First-principles data

ScYO$_{4}$ (No. 8), (001) plane strained biaxially by +1%, remaining dimensions unchanged / rSCAN / electron effective mass: 1.61 m0
C$_{32}$H$_{34}$N$_{2}$O$_{2}$Te$_{2}$ (No. 2) / HSE06+D3(BJ) / electron effective mass: 2.46 m0
Li$_{12}$As$_{2}$BiP (No. 44), under uniaxial strain of -3.6% in the [010] direction, other dimensions fixed / r2SCAN+D4 / electron effective mass: 0.29 m0
Bi$_{2}$PS$_{2}$ (No. 12) / r²SCAN (remark: doubtful) / electron effective mass: 0.26 m0
Ti$_{3}$SnPb$_{2}$O$_{9}$ (No. 65) / LDA (remark: doubtful) / electron effective mass: 0.61 m0
C$_{20}$H$_{17}$ClN$_{2}$O$_{4}$ (No. 1), P = 4 GPa / SCAN (remark: doubtful) / electron effective mass: 4.17 m0
Ti2RuNiBi2 (I-42d) / BLYP / electron effective mass: 0.98 m0
C$_{7}$H$_{6}$ClNO$_{2}$ (No. 2), P = 3 GPa / rVV10 (remark: doubtful) / electron effective mass: 4.31 m0
C$_{12}$H$_{16}$CdN$_{2}$S$_{8}$ (No. 12) / r2SCAN+rVV10 / electron effective mass: 1.73 m0
Cd7Se3Te4 (R3m) / r²SCAN / electron effective mass: 0.09 m0
PdS$_{6}$Br$_{2}$ (No. 2), -1% axial strain in the [001] direction / rev-vdW-DF2 (remark: doubtful) / electron effective mass: 1.09 m0
C$_{20}$H$_{16}$ (No. 2), P = 3 GPa / rVV10 (remark: doubtful) / electron effective mass: 3.22 m0
AuBaSeF (No. 129), keeping the BaAgSeF lattice / GGA-PBEsol / electron effective mass: 0.20 m0
CaZrO3 (R-3c) / N12 / electron effective mass: 0.77 m0
GaInAg$_{4}$B$_{2}$S$_{8}$ (No. 5) / SCAN+rVV10 / electron effective mass: 0.20 m0
C2H8CdI2N4Se2 (P21/c), on the lattice of C2H8CdI2N4S2 / rVV10 / electron effective mass: 0.57 m0
C$_{4}$Br$_{4}$S$_{3}$ (No. 2), (010) plane strained biaxially by +1.5%, remaining dimensions unchanged / LDA / electron effective mass: 1.79 m0
elemental nitrogen (No. 194), (0001) plane strained biaxially by +2%, remaining dimensions unchanged / LDA / electron effective mass: 1.68 m0
zirconium titanate (No. 47), -2.4% axial strain in the [010] direction / rSCAN (remark: doubtful) / electron effective mass: 0.95 m0
Ti$_{2}$LaKO$_{6}$ (No. 38), keeping the KLaZr$_{2}$O$_{6}$ lattice / GGA-PBEsol / electron effective mass: 1.98 m0
Ga$_{3}$In$_{2}$P$_{4}$As (No. 8), P = 4 GPa / GGA-PBEsol / electron effective mass: 0.09 m0
C$_{6}$H$_{5}$NSe$_{3}$ (No. 11), P = 1 GPa / r2SCAN+D3(BJ) / electron effective mass: 1.35 m0
Rb2CaPbBr6 (Fm-3m), lattice parameters set to Cs2CaPbBr6 values / r²SCAN / electron effective mass: 0.46 m0
alpha-plumbous oxide (No. 129), [100]–[001] shear strain: +2.25% / HSE / electron effective mass: 0.32 m0
GaTlF$_{6}$ (No. 148), (0001) plane strained biaxially by +1.5% / TASK / electron effective mass: 0.67 m0
Zn$_{3}$PbSe$_{3}$Te (No. 25) / r²SCAN / electron effective mass: 0.51 m0
pentaerythritol (C$_{5}$H$_{12}$O$_{4}$), P = 4 GPa / MS-B86bl / electron effective mass: 0.79 m0
tetragonal tungsten bronze Nb$_{5}$Li$_{2}$K$_{3}$O$_{15}$ (No. 127), (110) plane strained biaxially by +1.5% / GGA-PBEsol / electron effective mass: 0.49 m0
C$_{3}$H$_{12}$AlN (No. 160) / v2-sregTM (remark: doubtful) / electron effective mass: 1.79 m0
YSeCl (No. 59), keeping the YSCl lattice / HSE06+D3 / electron effective mass: 0.61 m0
HgPb$_{5}$SSe$_{5}$ (No. 146) / r²SCAN / electron effective mass: 0.51 m0
PtSr$_{2}$H$_{4}$ (No. 139) / vdW-DF-cx / electron effective mass: 0.38 m0